When CsNaZrCl6 (space group P-31c) is calculated with r²SCAN+rVV10 shifted to the HSE06 gap, the refractive index at 589 nm (across c) is 1.68 and the refractive index at 589 nm (along c) is 1.69.
We ran r²SCAN+U on MgCoMn3O8 (space group R-3m) and found that its Curie Weiss temperature is 76 K.
When AgPt3Y2Si4 (space group P-4m2) is calculated with r2SCAN, the reflectance (450 nm) is 39 %, the reflectance (550 nm) is 39 %, the reflectance (633 nm) is 49 % and the reflectance (650 nm) is 51 %.
When Na3LuC3O9 (space group Ama2) is calculated with HSE06, the theoretical band gap is 6.93 eV.
When Mg8AgSn2 (space group C2/m) is calculated with r2SCAN, the energy of formation is -0.10 eV/atom.
We ran r2SCAN on AgCo2Y2 (space group P4/mbm) and found that its permittivity at 633 nm (ε1) is -2.9 and its permittivity at 633 nm (ε2) is 17.
When InAgLaCa (space group F-43m) is calculated with r2SCAN, the interband ε2 (3 eV) is 5.1 and the interband ε2 (5 eV) is 5.5.
We ran HSE06 on CaNi2V2O18P4 (space group Pmc21) and found that its theoretical least direct gap is 2.32 eV.
We ran HSE06 on RbCuZrTeSe2 (space group Cmcm) and found that its theoretical band gap is 0.43 eV.
When CuCr4O12 (space group C2) is calculated with r²SCAN+U, the electrons per atom (filled shells, Cu 3d) is 9.2, the band centre from the Fermi level (filled shells, Cu 3d) is -3.71 eV, the electrons per atom (filled shells, Cr 3d) is 3.9, the band centre from the Fermi level (filled shells, Cr 3d) is -5.06 eV, the electrons per atom (filled shells, O 2p) is 4.6 and the band centre from the Fermi level (filled shells, O 2p) is -3.98 eV.
We ran r2SCAN on Sn8CaSr2 (space group C2/m) and found that its volume is 31.2 Å³/atom.
When BaMgPd2Ga2 (space group P-3m1) is calculated with r2SCAN, the wavelength (dip in reflectance) is 390 nm and the reflectance (dip in reflectance) is 31 %.
We ran r²SCAN+rVV10 on HfCe3Rb4Se8 (space group R-3m) and found that its mean Bader basin volume (Rb) is 28.5 Å³, its mean Bader basin volume (Ce) is 21.8 Å³, its mean Bader basin volume (Hf) is 14.8 Å³ and its mean Bader basin volume (Se) is 38.0 Å³.
We ran r2SCAN on Ga4IrSr (space group Pmma) and found that its bulk modulus is 72 GPa.
We ran r2SCAN on Y4Pd15Sb (space group P4/mmm) and found that its field gradient Vzz (Sb) is 0.40 ×10²¹ V/m², its field gradient's asymmetry (Sb) is 0.00, its quadrupole coupling size (Sb) is 5.30 MHz and its highest NQR line (Sb) is 1.59 MHz.
We ran r²SCAN+rVV10 on C6H4CaN2O5 (space group P21/c) and found that its electrons per atom (filled shells, C 2p) is 2.4, its band centre from the valence band top (filled shells, C 2p) is -5.57 eV, its electrons per atom (filled shells, O 2p) is 4.8, its band centre from the valence band top (filled shells, O 2p) is -2.89 eV, its electrons per atom (filled shells, N 2p) is 3.6 and its band centre from the valence band top (filled shells, N 2p) is -4.07 eV.